First-principles data

A neutral platinum vacancy (next to 1 S and 5 Se) in monoclinic Pt2TaSSe5 (Cm, no. 8) (36-atom cell) was studied in rVV10, where its N(E) within ~0.4 eV of E_F equals 0.344 states/eV per atom.
tetragonal Pt3Si (I4/mcm, no. 140) was studied in r2SCAN, where its computed band gap equals 0.0 eV.
Within SG4, monoclinic PdMoSe4 (P21/c, no. 14) is found to have a N(E) within ~0.4 eV of E_F of 0.562 states/eV per atom.
Within HSE06, tetragonal Zn2Be2STe3 (P-4m2, no. 115) is found to have a computed largest energy gap near the Fermi level of 2.207 eV and a computed highest occupied to lowest unoccupied eigenvalue gap of 2.207 eV.
Cobalt on the ruthenium site in monoclinic AgRuO4 (C2/c, no. 15) (1 in 4) was studied in r2SCAN, where its length of lattice vector a equals 7.202 Å, its lattice parameter b equals 11.56 Å, its cell length c equals 5.086 Å, its ⟨d_NN⟩ (dopant site, 4-fold coordination) equals 1.674 Å and its relative change in volume per atom equals -3.396 %.
The (11-20) surface of CdAlAsSe (R3m) (6.2 Å film) was studied in PBEsol, where its ionization potential (IP) equals 5.5 eV.
A neutral nitrogen vacancy (next to 2 N, 3 Ti and 3 Zr) in trigonal TiZr2HfN4 (P3m1, no. 156) (32-atom cell) was studied in r2SCAN, where its N(E) within ~0.4 eV of E_F equals 0.337 states/eV per atom.
Within PBEsol, zinc on the lithium site in hexagonal MnLiBO3 (P-6, no. 174) (1 in 6) (remark: not the ground state; doubtful: the moment doesn't fit the electron count, so bands are partly filled on this k-mesh) is found to have a total magnetic moment per cell of 29.5 Bohr magnetons and a largest atomic spin magnetic moment of 4.154 Bohr magnetons.
Cadmium on the germanium site in tetragonal GeS2 (P42/nmc, no. 137) (1 in 8) was studied in MACE-MPA-0+D3(BJ) (machine-learned potential), where its energy of substitution equals 1.5 eV.
Within r2SCAN, monoclinic La3NOS2 (C2/m, no. 12) is found to have a computed lowest direct band-gap energy E_dir of 2.277 eV.
Within HSE06, Mn4Ir2Rh4Pt2AlGa3 (Fmm2) (remark: doubtful: it includes the strain energy of another functional's geometry) is found to have an alloy formation enthalpy from the P-4m2 parent compounds Mn2IrRh2PtAl2 and Mn2IrRh2PtGa2 of -0.578 meV/atom.
Within SevenNet-0+D3(BJ) (machine-learned potential), orthorhombic VGaO4 (Pnc2, no. 30) is found to have a G_H of 50.51 GPa, an isotropic Young's modulus in the Voigt–Reuss–Hill (VRH) scheme of 137.7 GPa and a ν (Hill average) of 0.363.